Simulation summary

one Au atom on unsupported 1T-PtSe<sub>2</sub> monolayer with one missing Pt atom, where it lands from above by r²SCAN+rVV10 (remark: this method missed its lab check) => z − z<sub>mid</sub>, with z<sub>mid</sub> the mid-plane of the sheet 2.93 angstrom
Sn single atom on a free-standing 1H-WS<sub>2</sub> monolayer with a single O-for-S substitution in the top S layer, where it lands from below by r²SCAN+rVV10 (remark: this method missed its lab check) => z − z<sub>mid</sub>, with z<sub>mid</sub> the mid-plane of the sheet -4.20 angstrom
1H-TaS<sub>2</sub> monolayer, free-standing, with one top-side S point vacancy and one Ta atom, where it lands from below by rev-vdW-DF2 (remark: the same calculation in r2SCAN+rVV10 missed its lab check) => z − z<sub>mid</sub>, with z<sub>mid</sub> the mid-plane of the sheet -2.20 angstrom
single Li atom on freestanding h-BN monolayer with a 21.8° tilt grain boundary of pentagon-heptagon (5-7) pairs containing N-N bonds, at the transition state for passing through by r²SCAN+rVV10 => z − z<sub>mid</sub>, with z<sub>mid</sub> the mid-plane of the sheet 0.01 angstrom, Bader charge on the Li atom 0.85 e, atomic moment of lithium by Hirshfeld analysis 0.02 Bohr magnetons, net magnetic moment (spin) 1 Bohr magnetons, shortest Li–N interatomic distance 1.70 angstrom, shortest Li–B interatomic distance 1.87 angstrom
Sn adatom on a free-standing 1T-SnS<sub>2</sub> monolayer containing a single top-layer S vacancy, where it lands from above by r²SCAN+rVV10 (remark: this method missed its lab check) => z − z<sub>mid</sub>, with z<sub>mid</sub> the mid-plane of the sheet 2.57 angstrom
Zn adatom on a free-standing 1T-PtSe<sub>2</sub> monolayer containing a single top-layer Se vacancy, where it lands from above by r²SCAN+rVV10 (remark: this method missed its lab check) => z − z<sub>mid</sub>, with z<sub>mid</sub> the mid-plane of the sheet 1.13 angstrom
Cu adatom on a free-standing 1H-MoS<sub>2</sub> monolayer with a single top-side S vacancy, biaxially stretched by 6%, at the transition state for passing through by r²SCAN+rVV10 => z − z<sub>mid</sub>, with z<sub>mid</sub> the mid-plane of the sheet 0.00 angstrom, Bader charge on the Cu atom 0.33 e, atomic moment of copper by Hirshfeld analysis 0.01 Bohr magnetons, net magnetic moment (spin) 1 Bohr magnetons, shortest Cu–S interatomic distance 2.06 angstrom, shortest Cu–Mo interatomic distance 2.49 angstrom
1H-MoTe<sub>2</sub> monolayer, free-standing, with one top-side Te point vacancy and one Ir atom, at the transition state for passing through by r²SCAN+rVV10 => z − z<sub>mid</sub>, with z<sub>mid</sub> the mid-plane of the sheet -2.52 angstrom, Bader charge on the Ir atom -0.57 e, atomic moment of iridium by Hirshfeld analysis 0.40 Bohr magnetons, net magnetic moment (spin) 1 Bohr magnetons, shortest Ir–Te interatomic distance 2.46 angstrom, shortest Ir–Mo interatomic distance 2.58 angstrom
one Hf atom on unsupported 1T-PtSe<sub>2</sub> monolayer with one missing Pt atom, where it lands from above by r²SCAN+rVV10 (remark: this method missed its lab check; the atom pulls one of the sheet's from its place) => z − z<sub>mid</sub>, with z<sub>mid</sub> the mid-plane of the sheet 0.12 angstrom
single Sb atom on freestanding h-BN monolayer with a 21.8° tilt grain boundary of pentagon-heptagon (5-7) pairs containing B-B bonds, where it lands from above by r²SCAN+rVV10 (remark: this method missed its lab check) => z − z<sub>mid</sub>, with z<sub>mid</sub> the mid-plane of the sheet 2.47 angstrom
Na single atom on a free-standing 1H-WSe<sub>2</sub> monolayer with a single O-for-Se substitution in the top Se layer, where it lands from below by r²SCAN+rVV10 (remark: this method missed its lab check) => z − z<sub>mid</sub>, with z<sub>mid</sub> the mid-plane of the sheet -3.76 angstrom
single Au atom on freestanding monolayer 1H-WS<sub>2</sub> with one W and three adjacent S atoms removed from the upper face, where it lands from above by r²SCAN+rVV10 (remark: this method missed its lab check) => z − z<sub>mid</sub>, with z<sub>mid</sub> the mid-plane of the sheet 1.49 angstrom
one Sb atom on free-standing monolayer 1T-TiS2 with one S vacancy in the upper face, at the transition state for passing through by r²SCAN+rVV10 => z − z<sub>mid</sub>, with z<sub>mid</sub> the mid-plane of the sheet -1.91 angstrom, Bader charge on the Sb atom 0.67 e, atomic moment of antimony by Hirshfeld analysis 0.02 Bohr magnetons, net magnetic moment (spin) 3 Bohr magnetons, shortest Sb–S interatomic distance 2.50 angstrom, shortest Sb–Ti interatomic distance 2.86 angstrom
one Y atom on free-standing monolayer h-BN with a single N vacancy, where it lands from below by r²SCAN+rVV10 (remark: this method missed its lab check) => z − z<sub>mid</sub>, with z<sub>mid</sub> the mid-plane of the sheet -2.15 angstrom
Sb adatom on a free-standing 1T-HfS<sub>2</sub> monolayer containing a single top-layer S vacancy, at the transition state for passing through by r²SCAN+rVV10 => z − z<sub>mid</sub>, with z<sub>mid</sub> the mid-plane of the sheet -0.67 angstrom, Bader charge on the Sb atom -0.15 e, shortest Sb–S interatomic distance 2.54 angstrom, shortest Sb–Hf interatomic distance 2.71 angstrom, energy required to deform the sheet 4.61 eV
one Ta atom on free-standing monolayer h-BN with a single N vacancy, where it lands from below by r²SCAN+rVV10 (remark: this method missed its lab check) => z − z<sub>mid</sub>, with z<sub>mid</sub> the mid-plane of the sheet -1.82 angstrom
one Mn atom on a free-standing GaS monolayer missing one S atom from its upper face, where it lands from below by r²SCAN+rVV10 (remark: this method missed its lab check) => z − z<sub>mid</sub>, with z<sub>mid</sub> the mid-plane of the sheet -4.01 angstrom
Ni single atom on a free-standing 1H-MoTe<sub>2</sub> monolayer with a single O-for-Te substitution in the top Te layer, at the transition state for passing through by r²SCAN+rVV10 => z − z<sub>mid</sub>, with z<sub>mid</sub> the mid-plane of the sheet 0.04 angstrom, Bader charge on the Ni atom -0.09 e, atomic moment of nickel by Hirshfeld analysis 0.00 Bohr magnetons, net magnetic moment (spin) 0 Bohr magnetons, shortest Ni–Mo interatomic distance 2.31 angstrom, shortest Ni–Te interatomic distance 2.62 angstrom
one V atom on unsupported monolayer h-BN with one missing N atom, where it lands from below by r²SCAN+rVV10 (remark: this method missed its lab check) => z − z<sub>mid</sub>, with z<sub>mid</sub> the mid-plane of the sheet -1.78 angstrom
lone aluminum atom on a free-standing one-layer 1H-MoS<sub>2</sub> membrane with a top-side S vacancy dimer, where it lands from above by r²SCAN+rVV10 (remark: this method missed its lab check) => z − z<sub>mid</sub>, with z<sub>mid</sub> the mid-plane of the sheet 2.04 angstrom
1H-MoTe<sub>2</sub> monolayer, free-standing, with one top-side Te point vacancy and one Cu atom, where it lands from below by r²SCAN+rVV10 (remark: this method missed its lab check) => z − z<sub>mid</sub>, with z<sub>mid</sub> the mid-plane of the sheet -2.82 angstrom
one B atom on free-standing monolayer h-BN with a single N vacancy, the relaxed defect's two sides differ, and one is called the upper, where it lands from below by r²SCAN+rVV10 => height above the sheet's mid-plane -0.57 Å, B Bader charge 0.35 e, magnetic moment in the PAW sphere of B 0.00 μB, shortest distance from the guest B to the sheet's B 1.63 Å, largest shift in position of a sheet atom 0.84 angstrom, net spin moment 0.00 Bohr magnetons
Ir adatom on a free-standing 1H-MoS<sub>2</sub> monolayer with a single top-side S vacancy, biaxially stretched by 6%, where it lands from above by r²SCAN+rVV10 (remark: this method missed its lab check) => z − z<sub>mid</sub>, with z<sub>mid</sub> the mid-plane of the sheet 1.55 angstrom
lone molybdenum atom on a free-standing one-layer 1H-WSe<sub>2</sub> membrane with a top-side Se vacancy dimer, where it lands from above by r²SCAN+rVV10 (remark: this method missed its lab check) => z − z<sub>mid</sub>, with z<sub>mid</sub> the mid-plane of the sheet 1.77 angstrom